Calculated properties

DFT (r2SCAN) predicts that orthorhombic MnWTi (#63) has an electrons per atom (filled shells, Ti 3d) of 2.9, a band centre from the Fermi level (filled shells, Ti 3d) of -1.97 eV, an electrons per atom (filled shells, W 5d) of 5.0, a band centre from the Fermi level (filled shells, W 5d) of -2.69 eV, an electrons per atom (filled shells, Mn 3d) of 6.0 and a band centre from the Fermi level (filled shells, Mn 3d) of -1.87 eV. DFT (r2SCAN) predicts that tetragonal Al4Ni15Sb (#123) has an electrons per atom (filled shells, Sb 5p) of 3.5 and a band centre from the Fermi level (filled shells, Sb 5p) of -5.53 eV.